Calculated properties

titanium nitride (Fm-3m), (100) cleavage through a layer of substitutional Ir on Ti sites, 2.79 Ir per nm² or 1 per 4 primitive cells of the plane, neutral cell, cut between atomic planes 2.12 Å apart, with Ti and N outermost on both sides, with Ir in the crystal before cleaving / r²SCAN / net Bader charge of iridium: 1.00 e / nearest Ir–N separation: 2.133 Å / expansion perpendicular to the sheet: 0.04 Å
cobalt disilicide (Fm-3m), (111) cleavage through a layer of substitutional Ir on Co sites, fluorite-type structure, 2.05 Ir per nm² or 1 per 4 primitive cells of the plane, neutral cell, cut between atomic planes 1.53 Å apart, with Si outermost on both sides, with Ir in the crystal before cleaving / r²SCAN / net Bader charge of iridium: -2.59 e / nearest Ir–Si separation: 2.417 Å / expansion perpendicular to the sheet: 0.07 Å
zirconium nitride (Fm-3m), Ir atom occupying a N lattice site / r²SCAN / net Bader charge of iridium: -1.98 e / local magnetic moment on Ir: 0 μB / Ω_rel: 17.1 Å^3 / nearest Ir–Zr separation: 2.48 Å
Ir(111) (clean surface), surface Ir atom (bonded to 9 Ir, and to C of the adsorbate; 0.1 Å above the adsorbate-free surface's top heavy atom; one of 3 alike) beside intact adsorbed Ir(acac)3, coverage 0.63 per nm² / r2SCAN on r2SCAN+rVV10 geometries / Ir Bader charge (ground state): 0.03 e / final-state Bader charge of Ir, including the core-hole charge: -0.13 e / highest minus lowest initial-state Ir 4f7/2 core-level shift (CLS) among like atoms: 0.09 eV
diniobium nitride (P-31m), Ir interstitial migration / r²SCAN / q_Bader(Ir) at the transition state: -1.38 e / local magnetic moment on Ir in the transition state: 0 μB / relaxation volume at the saddle point: 17.7 Å^3 / closest Ir-Nb contact in the saddle-point configuration: 2.25 Å / closest Ir-N contact in the saddle-point configuration: 2.79 Å
tungsten (Pm-3n), interstitial Ir / r²SCAN / net Bader charge of iridium: -1.47 e / local magnetic moment on Ir: 0 μB / Ω_rel: 23.5 Å^3 / nearest Ir–W separation: 2.35 Å
titanium diboride (P6/mmm), Ir interstitial migration / r²SCAN / q_Bader(Ir) at the transition state: -1.05 e / local magnetic moment on Ir in the transition state: 0 μB / relaxation volume at the saddle point: 26.7 Å^3 / closest Ir-B contact in the saddle-point configuration: 1.96 Å / closest Ir-Ti contact in the saddle-point configuration: 2.10 Å
titanium disilicide (Fddd), Ir interstitial migration, axes a < b < c / r²SCAN / Bader charge on Ir in the most stable configuration: -3.13 e / magnetic moment of Ir in the lowest-energy state: 0 μB / defect relaxation volume in the ground state: 27.4 Å^3 / shortest Ir-Si distance in the lowest-energy state: 2.22 Å / shortest Ir-Ti distance in the lowest-energy state: 2.62 Å
molybdenum mononitride (Pnma), Ir diffusion via vacancies, on Mo's site, paired with a vacancy of Mo, axes b < c < a / r²SCAN / q_Bader(Ir) at the transition state: 0.70 e / local magnetic moment on Ir in the transition state: 0.02 μB / relaxation volume at the saddle point: -0.2 Å^3 / closest Ir-N contact in the saddle-point configuration: 2.10 Å / closest Ir-Mo contact in the saddle-point configuration: 2.66 Å